Compound	Symmetry	Method	Remark	Magnetic moment [Bohr magnetons per atom]
B8Cr3NiO24Ru4	P1, No. 1	DFT-r2SCAN	the magnetic order is undecided	0.1
Na7Bi3Nb4O21	R3	DFT-r2SCAN	-	0.0
B12O2RbSc3Zr4	P-6m2, No. 187	DFT-r2SCAN	-	0.0
CsHf2N5Zr2	P63/mmc, No. 194	r2SCAN+rVV10	-	0.0
As2HgO6	P-31m, No. 162	r2SCAN+D4	-	0.0
CuSnTi	P63mc, No. 186	DFT-r2SCAN	the magnetic order is undecided	0.0
Ag2BGaO4	Pc, No. 7	DFT-r2SCAN	-	0.0
ordered Ta0.75Nb0.25	Fm-3m, No. 225	r2SCAN+rVV10	-	0.0
LaO2Rb	R-3m, No. 166	DFT-HSE06	-	0.0
Al4GaPd4	R-3m, No. 166	DFT-PBEsol	-	0.0
Co6SbSc12	Im-3, No. 204	DFT-r2SCAN	the magnetic order is undecided	0.1
Rb6BaCa4Zr3O14	C2	HSEsol	-	0.0